Calculated properties

1. Pt₁₄HfMg [P4/mmm], neutral Hf on the Pt site (site 1 of 5), 32-atom cell, from the pure elements: r²SCAN+D3(BJ)-ATM (remark: doubtful: it includes the strain energy of another functional's geometry) formation energy -4.20 eV
2. Cd3ZnSn2O8 [Pm], neutral Zn-on-Sn antisite (site 2 of 2), 28-atom cell, from the pure elements: r²SCAN+D3(BJ) (remark: doubtful: it includes the strain energy of another functional's geometry) formation energy 4.75 eV
3. CuBa₂O₂F₂ [I4/mmm], neutral missing O atom, 35-atom cell, from the pure elements: DFT (PBEsol) formation energy 2.53 eV
4. WMo2AlN4 [P3m1], neutral Mo vacancy (site 1 of 2), 32-atom cell, from the pure elements: hybrid DFT (HSE06) (remark: doubtful: it includes the strain energy of another functional's geometry) formation energy 0.60 eV
5. Mo₅Ta₃ [I4mm], neutral missing Mo atom (site 4 of 4), 32-atom cell, Mo-rich: DFT (PBEsol) formation energy 4.16 eV
6. Ir₃Ti₄ [P-1], neutral missing Ir atom (site 3 of 3), 28-atom cell, Ti-rich: DFT (PBEsol) formation energy 0.48 eV
7. Sc3Ir2In3 [P-62m], neutral In vacancy, 24-atom cell, from the pure elements: hybrid DFT (HSE06) (remark: doubtful: it includes the strain energy of another functional's geometry) formation energy 1.96 eV
8. Pd2AuSn [P4/mmm], neutral Sn vacancy, 32-atom cell, from the pure elements: hybrid DFT (HSE06) (remark: doubtful: it includes the strain energy of another functional's geometry) formation energy 1.29 eV